Q: What does DD-r2SCAN give for a P dopant on a Si site in α-quartz silicon(IV) oxide (spin magnetic moments of 1 and 0 μB in charge states 0 and -1, respectively, metastable in charge state 0) (remark: one charge is never the lowest (negative U); one vibration describes it poorly; such barriers missed their lab check, and real ones can be far lower)?
A: The ΔE_b for electron capture, q = 0 (classical, from potential energy curves along the configuration coordinate) is 0.21 eV, the nonradiative electron capture barrier in the Marcus approximation, charge state 0 before capture is 0.00 eV and the Marcus barrier for valence-band hole capture by the -1 charge state is 1.26 eV.

Task: estimate the DD-r2SCAN result for a Li dopant on a Ga site in gallium mononitride (M_tot = 3 μ_B at q = +1, M_tot = 2 μ_B at q = 0) (remark: the same atoms are lower as another defect; the spin is unsure; the carrier changes its orbital on the way; from an extrapolated curve; such barriers missed their lab check, and real ones can be far lower).
Answer: E_b,p (classical, CC diagram, q = 0 before capture) 0.03 eV and Marcus barrier for valence-band hole capture by the 0 charge state 0.03 eV

Task: estimate the HSE result for Fe on Hf's site in monoclinic HfO2 (space group P21/c) (net spin 5 μB at charge -1 and 4 μB at charge -2) (remark: the host also self-traps holes; such barriers missed their lab check, and real ones can be far lower).
Answer: E_b,p (classical, CC diagram, q = -2 before capture) 2.01 eV and Marcus barrier for valence-band hole capture by the -2 charge state 1.82 eV

Task: estimate the DD-r2SCAN result for a pair made of a Be dopant on a Si site and H at an interstitial site in 4H-carborundum (k-type Si site, M = 1 μB (q = 0), M = 0 μB (q = -1), metastable structure at q = -1) (remark: such barriers missed their lab check, and real ones can be far lower).
Answer: ΔE_b for electron capture, q = 0 (classical, from potential energy curves along the configuration coordinate) 2.21 eV

Task: estimate the DD-r2SCAN result for a P dopant on an O site in indium gallium zinc oxide (space group P2/m) (ordered cation arrangement, O site bonded to 2 Ga and 2 Zn at 2.03 Å on average, net magnetization 1 μB (q = +2), 0 μB (q = +1)) (remark: one charge is never the lowest (negative U); such barriers missed their lab check, and real ones can be far lower).
Answer: ΔE_b for electron capture, q = +2 (classical, from potential energy curves along the configuration coordinate) 0.29 eV, nonradiative electron capture barrier in the Marcus approximation, charge state +2 before capture 0.34 eV, E_b,p (classical, CC diagram, q = +1 before capture) 0.23 eV and Marcus barrier for valence-band hole capture by the +1 charge state 0.15 eV

Task: estimate the HISS result for a Re dopant on a Si site in beta-trisilicon tetranitride (spin magnetic moments of 1 and 2 μB in charge states -4 and -5, respectively, metastable in charge state -4) (remark: one charge is never the lowest (negative U); a lower electronic state was found; an unsure charge correction; such barriers missed their lab check, and real ones can be far lower).
Answer: ΔE_b for electron capture, q = -4 (classical, from potential energy curves along the configuration coordinate) 0.41 eV and nonradiative electron capture barrier in the Marcus approximation, charge state -4 before capture 0.42 eV

Task: estimate the HISS result for a missing Ga atom in monoclinic gallium sesquioxide (Ga site with 4 O ligands, mean bond length 1.84 Å, net spin moment 2 μB when the charge is -1 and 1 μB when it is -2, metastable geometry at charge -2) (remark: one charge is never the lowest (negative U); from an extrapolated curve; such barriers missed their lab check, and real ones can be far lower).
Answer: ΔE_b for electron capture, q = -1 (classical, from potential energy curves along the configuration coordinate) 0.21 eV

Task: estimate the DD-r2SCAN result for Nb at an interstitial site in elemental silicon (M_tot = 3 μ_B at q = +2, M_tot = 2 μ_B at q = +1) (remark: such barriers missed their lab check, and real ones can be far lower).
Answer: E_b,p (classical, CC diagram, q = +1 before capture) 0.06 eV and Marcus barrier for valence-band hole capture by the +1 charge state 0.06 eV